Calculated properties

Compound; Symmetry; Theory; Mean imaginary part of the interband dielectric function from 800 to 2500 nm
Y2PtGe2; No. 127; r²SCAN; 20